Within r2SCAN, NiPdSn<sub>8</sub> (C222) is found to have a density of electronic states g(E) within roughly 0.4 eV on either side of the Fermi level of 0.390 states/eV per atom and an E<sub>mix</sub> (ref. PdSn<sub>4</sub> and NiSn<sub>4</sub>, both Ccce) of -0.474 meV/atom.
TiPt<sub>6</sub>Ga (P4/mmm) was studied in r2SCAN+SOC, where its density of electronic states g(E) within roughly 0.4 eV on either side of the Fermi level equals 0.467 states/eV per atom.
Nb substituting for Zr (site 3 of 6) in Zr6O11 (Pmm2) (16.7% Nb) was studied in CAM-B3LYP (remark: doubtful), where its calculated largest gap near E<sub>F</sub> equals 3.159 eV.
Within HSE06, the (010) surface of Sr3Mg2Al4 (C2/m) (9.6 Å film) is found to have a density of electronic states g(E) within roughly 0.2 eV on either side of the Fermi level of 0.408 states/eV per atom.